At the DD-PBE0 on HSE06 geometries level, Mg on Si's site next to Ti on Si's site in β-Si3N4 (P63/m) (charge -1, spin 1/2, about C1 symmetry, nucleus: Si with 4 N at 1.72 to 1.74 Å, 1.74 Å from the atom with the most spin, the higher in isotropic coupling's size of 2 such) shows a net spin on the atom (in its Voronoi cell) of 0.003 electrons.
According to HSE06 hybrid DFT, Pt on Si's site in 4H-SiC (P63mc) (4H polytype, charge -2, spin 1, on the hexagonal site of Si, about C3v symmetry, nucleus: Si with 4 C at 1.82 to 1.91 Å, 3.1 Å from the atom with the most spin, mean of 3 alike) (remark: the ground state is unsure) has a net spin on the atom (in its Voronoi cell) of 0.006 electrons, a net s spin on the atom (in its PAW sphere) of -0.001 electrons, a net p spin on the atom (in its PAW sphere) of -0.001 electrons and a net d spin on the atom (in its PAW sphere) of 0.004 electrons.
According to r2SCAN on HSE06 geometries, N on O's site next to interstitial H in HfO2 (Pca21) (charge +1, spin 1/2, on the O site with 3 Hf at a mean 2.10 Å, about C1 symmetry, nucleus: N with 1 H at 1.02 Å and 3 Hf at 2.13 to 2.49 Å, part of the defect and with the most spin) (remark: this charge is never the stable one; the electron may be partly the host's own) has a net spin on the atom (in its Voronoi cell) of 0.598 electrons.
At the DD-PBE0 on HSE06 geometries level, a fluorine-on-oxygen substitution adjacent to a magnesium-on-hafnium substitution in ordered Hf0.5Zr0.5O2 (Pc, No. 7) (polar orthorhombic phase, Hf and Zr in alternate (001) planes, charge 0, spin 1/2, on the O site with 1 Hf and 2 Zr at a mean 2.11 Å, about C1 symmetry, nucleus: Hf with 7 O at 2.02 to 2.26 Å, 2.26 Å from the atom with the most spin) (remark: this charge is never the stable one) shows a net spin on the atom (in its Voronoi cell) of -0.011 electrons.
According to r2SCAN on HSE06 geometries, a nitrogen-on-phosphorus substitution adjacent to a gallium vacancy defect in cubic GaP (charge -1, spin 1, about C3v symmetry, nucleus: P with 4 Ga at 2.36 to 2.39 Å, 3.93 Å from the atom with the most spin, mean of 6 alike) has a net spin on the atom (in its Voronoi cell) of 0.041 electrons.
At the DD-PBE0 on HSE06 geometries level, Ag on Zr's site in monoclinic ZrO2 (P21/c) (charge -2, spin 1/2, about C1 symmetry, nucleus: Ag with 4 O at 2.07 to 2.21 Å, part of the defect and with the most spin) shows a net spin on the atom (in its Voronoi cell) of 0.514 electrons.
At the PBEsol on HSE06 geometries level, a silicon-on-lanthanum substitution adjacent to a zirconium-on-lanthanum substitution in hexagonal La2O3 (charge +1, spin 1/2, about Cs symmetry, nucleus: Si with 4 O at 1.64 to 1.70 Å, 1 Zr at 3.09 Å and 2 La at 3.23 Å, part of the defect, 3.09 Å from the atom with the most spin) (remark: this charge is never the stable one) shows a net spin on the atom (in its Voronoi cell) of 0.008 electrons.
At the HSE06 hybrid DFT level, Ni on Al's site in wurtzite AlN (P63mc) (charge 0, spin 3/2, about C3v symmetry, nucleus: Ni with 4 N at 1.93 to 1.95 Å, part of the defect and with the most spin) shows a net spin on the atom (in its Voronoi cell) of 1.978 electrons, a net s spin on the atom (in its PAW sphere) of -0.001 electrons, a net p spin on the atom (in its PAW sphere) of 0.055 electrons and a net d spin on the atom (in its PAW sphere) of 1.840 electrons.
At the DD-PBE0 on HSE06 geometries level, a titanium-on-hafnium substitution adjacent to an yttrium-on-hafnium substitution in HfSiO4 (I41/amd, No. 141) (charge 0, spin 1/2, about C1 symmetry, nucleus: Y with 8 O at 2.20 to 2.43 Å, part of the defect, 2.33 Å from the atom with the most spin) shows a net spin on the atom (in its Voronoi cell) of 0.000 electrons.
According to PBEsol on HSE06 geometries, a gallium-on-silicon substitution adjacent to a magnesium-on-silicon substitution in quartz (SiO2) (P3221, No. 154) (charge 0, spin 1/2, about C1 symmetry, nucleus: Si with 4 O at 1.56 to 1.66 Å, 4.26 Å from the atom with the most spin) has a net spin on the atom (in its Voronoi cell) of 0.000 electrons.
At the r2SCAN on HSE06 geometries level, a platinum-on-silicon substitution in zinc-blende Si0.5Ge0.5 (an ordered alloy, charge +1, spin 1/2, about C3v symmetry, nucleus: Si with 4 Ge at 2.40 Å, 7.92 Å from the atom with the most spin, mean of 3 alike) (remark: sensitive to the k-mesh) shows a net spin on the atom (in its Voronoi cell) of 0.009 electrons.
According to r2SCAN on HSE06 geometries, a substitutional beryllium atom adjacent to a substitutional nitrogen atom in cubic diamond (C) (charge 0, spin 1/2, about Cs symmetry, nucleus: C with 4 C at 1.49 to 1.55 Å, 1.49 Å from the atom with the most spin) has a net spin on the atom (in its Voronoi cell) of 0.003 electrons.
At the r2SCAN on HSE06 geometries level, a substitutional bismuth atom adjacent to the nitrogen interstitial in diamond cubic Si (Fd-3m, No. 227) (charge +1, spin 1/2, about Cs symmetry, nucleus: Si with 3 Si at 2.34 Å and 1 Bi at 2.71 Å, 6.0 Å from the atom with the most spin) (remark: sensitive to the k-mesh) shows a net spin on the atom (in its Voronoi cell) of 0.175 electrons.